Calculated properties

nisbite (nickel diantimonide) by r2SCAN => K0 96 GPa
RbScO2 [No. 166] by r2SCAN => K0 106 GPa
A15 Nb3Si [No. 223] by LDA => K0 202 GPa
Ti3SiN [No. 63] by r2SCAN+rVV10 => K0 192 GPa